DFT results

| Crystal | Functional | Result |
|---|---|---|
| cubic VH2(111)/tetragonal Nb3Si2(111) interface | r2SCAN+rVV10 | separation work 2.80 J/m^2; minimum distance across the interface d_min 1.93 Å; work function of VH2 minus that of Nb3Si2 0.454 eV |
| vertical In2Se3-tet/GaSe heterostructure of monolayers | r2SCAN+rVV10 with HSE06 band edges | CBO (In2Se3-tet relative to GaSe) -0.622 eV |